- ordered Hg0.5Cd0.5BeS2 (#121): r²SCAN+rVV10 bulk modulus 78 GPa
- Ho3AsS2 (Immm): r²SCAN bulk modulus 98 GPa